DFT results

NiRhCa2Ge2 (P-4m2, #115), substitutional Ag impurity at the Rh site, on 1 of 4 sublattice sites
functional: r2SCAN+rVV10
remark: doubtful: it includes the strain energy of another functional's geometry
energy of substitution: 1.28 eV

Mn3Ta2Ge (R-3m, #166), substitutional Mo impurity at the Ta site, on 1 of 8 sublattice sites
functional: PBEsol
DOS within ~0.4 eV of E_F: 0.979 states/eV per atom
DOS spin polarization near E_F: 45.25 %
net magnetic moment of the simulation cell (spin only): 12.58 Bohr magnetons
maximum atom-resolved spin moment: 1.165 Bohr magnetons

YCuO3 (Pnma), Ba substituting for Y, 1 in 8
functional: r²SCAN
net magnetic moment of the simulation cell (spin only): 1 Bohr magnetons
maximum atom-resolved spin moment: 0.133 Bohr magnetons

Ga4PtRu2 (I4/mmm, #139)
functional: PBEsol
DOS within ~0.4 eV of E_F: 0.416 states/eV per atom

WC-type RuB, substitutional Ag impurity at the Ru site, on 1 of 18 sublattice sites
functional: r²SCAN
DOS within ~0.4 eV of E_F: 0.330 states/eV per atom

Al3PdSr(100) surface (I4mm, #107), slab thickness = 8.7 Å
functional: HSEsol
remark: doubtful
DOS within ~0.2 eV of E_F: 0.400 states/eV per atom

Si4CSnGe2 (Cm, #8)
functional: vdW-DF3-opt1
DOS within ~0.4 eV of E_F: 0.162 states/eV per atom

TaSi3Ge4 (P-43m, #215)
functional: LDA
remark: doubtful: it includes the strain energy of another functional's geometry
heat of formation: 0.43 eV per atom

trirutile VTa2O6, substitutional Mn impurity at the vanadium site, on 1 of 4 sublattice sites
functional: SCAN0
remark: not the ground state
theoretical width of the largest electronic gap close to E_F: 2.381 eV
theoretical highest occupied to lowest unoccupied eigenvalue gap: 2.381 eV
net magnetic moment of the simulation cell (spin only): 14 Bohr magnetons
maximum atom-resolved spin moment: 4.585 Bohr magnetons

Mg5Pd (P4/mmm), neutral Mg-on-Pd antisite, 24-atom cell, Pd-rich
functional: MACE-MPA-0 (machine-learned potential)
defect formation enthalpy ΔH_f: 2.04 eV

beta2-ThNa2F6, substitutional S impurity at the F site (3-fold site), on 1 of 18 sublattice sites
functional: r²SCAN
energy of substitution: 5.65 eV

Sn2In3Ca3(010) surface (Cmcm, #63), slab thickness = 11.6 Å
functional: r²SCAN
surface energy: 0.46 J/m²

Ta2Zr4SiC4 (C2/m, #12)
functional: SCAN
remark: doubtful: it includes the strain energy of another functional's geometry
mixing enthalpy with respect to C2/m Zr4Ta2C5 and C2/m Zr4Ta2Si5: 167.0 meV/atom

K3InP2 (C2/c)
functional: r2SCAN+D4
theoretical width of the largest electronic gap close to E_F: 1.271 eV
theoretical highest occupied to lowest unoccupied eigenvalue gap: 1.271 eV

MgCN2(10-10) surface (R-3m, #166), slab thickness = 7.5 Å
functional: SCAN+rVV10
IP: 3.86 eV

Ti2HfGeO8 (Pm, #6), neutral O-site vacancy (site 7 of 8), 24-atom supercell, referenced to the pure elements
functional: r2SCAN+rVV10
remark: doubtful: it includes the strain energy of another functional's geometry
defect formation enthalpy ΔH_f: 6.21 eV

γ-Ti3O5 (C2/c, #15), substitutional Cd impurity at the Ti site (site 1 of 2), on 1 of 12 sublattice sites
functional: GFN1-xTB (tight binding)
DOS within ~0.4 eV of E_F: 1.404 states/eV per atom

CuBiO2 (C2/m), (010) surface, 3.6 Å film
functional: AM05
electron affinity (EA): 3.08 eV

InMoO4(010) surface (Cmmm, #65), slab thickness = 10.2 Å
functional: GAM
magnetic moment per atom: 0.17 Bohr magnetons per atom

Y2SrS3 (P-3m1, #164), substitutional P impurity at the S site (next to 6 Y), on 1 of 12 sublattice sites
functional: SevenNet-0 (machine-learned potential)
energy of substitution: -0.01 eV

V3NbTa4C4 (P3m1, #156), neutral Ta-site vacancy (site 3 of 4), periodic cell with 48 atoms
functional: r²SCAN
avg. 1NN radial relaxation around the defect (+ outward, − inward): 0.049 Å
maximum host-atom displacement: 0.092 Å

ZnCu2Sc3 (P-3m1, #164)
functional: HSE06
DOS within ~0.4 eV of E_F: 0.542 states/eV per atom

Pd2P(311) surface (Fm-3m, #225), slab thickness = 8.5 Å
functional: r²SCAN
DOS within ~0.2 eV of E_F: 0.646 states/eV per atom

Hf2Fe3Sn (P63/mmc), (10-10) surface, 8.8 Å film
functional: PBEsol
surface energy: 2.66 J/m²

FeB-type HfSi(001) surface, slab thickness = 10.4 Å
functional: SevenNet-l3i5 (machine-learned potential)
surface energy: 2.09 J/m²

SiN2 (Pa-3)
functional: r²SCAN
lowest photon energy hν with α ≥ 10 μm⁻¹: 6.674 eV
reflectance at 589 nm: 15.29 %
index of refraction n for 589 nm light: 2.284
extinction coefficient k at 589 nm: 0.000
index of refraction n for 193 nm light: 2.874
extinction coefficient k at 193 nm: 0.009

Ga4Te3S (P-3m1, #164), substitutional Cd impurity at the Ga site (site 2 of 4), on 1 of 24 sublattice sites
functional: r2SCAN+D3(BJ)
unit cell dimension a: 3.977 Å
cell parameter along the c axis: 32.86 Å
average nearest-neighbor distance at the 4-coordinate dopant site: 2.711 Å
per-atom volume change ΔV/V_0: -0.020 %

Cu2SiS3(100) surface (Cmc2_1, #36), slab thickness = 10.8 Å
functional: r²SCAN
surface energy: 0.26 J/m²

stannite SnCdCu2Te4, substitutional Al impurity at the Cd site, on 1 of 4 sublattice sites
functional: PBEsol
energy of substitution: 0.16 eV

FeMn5 (P-6m2, #187)
functional: MEAM (force field)
v_t (polycrystal): 1.763 km/s
θ_D from the mean sound velocity: 256.9 K

Nb11Hf (C2/m, #12), neutral Nb-site vacancy (site 3 of 5), periodic cell with 36 atoms
functional: PBEsol
DOS within ~0.4 eV of E_F: 1.339 states/eV per atom

AlZn2Y3Mg3 (P-62m, #189)
functional: HSE06
theoretical energy gap: 0.00 eV